Computed values

* monoclinic Sc5N4P in C2/m: PET-OMAD-S (machine-learned potential) E_f -1.85 eV per atom
* orthorhombic HfMoSi4 in F222: GGA-PBEsol E_f -0.54 eV per atom
* orthorhombic HfSnSi2O8 in Pmmm: GGA-PBEsol E_f -2.50 eV per atom
* monoclinic ordered Hf0.5Zr0.5N in C2/m: optB88-vdW (remark: doubtful: it includes the strain energy of another functional's geometry) E_f -2.16 eV per atom
* rhombohedral La2Ag17 in R-3m: GGA-PBEsol E_f -0.09 eV per atom
* Ni4Co4CN in P4/mmm: GGA-PBEsol E_f 0.17 eV per atom
* tetragonal Sr2RuGeO6 in I4/m: MACE-MPA-0 (machine-learned potential) E_f -2.10 eV per atom
* orthorhombic ordered Hf0.5Ti0.5Si in Cmmm: optB86b-vdW E_f -0.48 eV per atom
* orthorhombic HfWSiC in Pmmm: PET-OMAD-S (machine-learned potential) E_f 0.29 eV per atom
* monoclinic NbMnPb2Si2 in C2/m: GGA-PBE (remark: doubtful: it includes the strain energy of another functional's geometry) E_f 0.31 eV per atom
* cubic ZrSe2 in Fm-3m: LDA E_f -1.08 eV per atom
* orthorhombic Ca2ZrTiO6 in Pmm2: LDA (remark: doubtful: it includes the strain energy of another functional's geometry) E_f -3.52 eV per atom
* tetragonal Sr2ZrTiO6 in P4/mmm: r²SCAN (remark: doubtful: it includes the strain energy of another functional's geometry) E_f -3.52 eV per atom
* HfNbMo2C2 in P3m1: PET-OMat-S (machine-learned potential) E_f -0.39 eV per atom
* rhombohedral AuIn in R-3m: rSCAN (remark: doubtful: it includes the strain energy of another functional's geometry) E_f -0.18 eV per atom; vs expt.: AuIn (phase not stated): formation enthalpy = -10.8 kcal/mol (298.15 K)
* tetragonal In2GaP2As in I-4m2: GGA-PBE (remark: doubtful: it includes the strain energy of another functional's geometry) E_f -0.27 eV per atom
* Chevrel-phase Mo6PbS8: PET-OMat-S (machine-learned potential) E_f -0.70 eV per atom
* BaSrHfNbO6 in Pmmm: LDA (remark: doubtful: it includes the strain energy of another functional's geometry) E_f -3.45 eV per atom
* trigonal ordered VSe0.25Te1.75 in P3m1: LDA (remark: doubtful: it includes the strain energy of another functional's geometry) E_f -0.33 eV per atom
* monoclinic AgAlMo2O8 in P2/c: r²SCAN E_f -2.16 eV per atom
* rhombohedral Cd2AsCl in R3m: PBE+D3(BJ) E_f -0.34 eV per atom
* orthorhombic ScVW in Imma: PET-OMat-S (machine-learned potential) E_f 0.11 eV per atom
* trigonal K2Bi2Fe2O7 in P-3m1: PBE+U E_f -1.72 eV per atom
* rhombohedral ordered KIn1.5Ga1.5 in R3m: r²SCAN (remark: doubtful: it includes the strain energy of another functional's geometry) E_f 0.08 eV per atom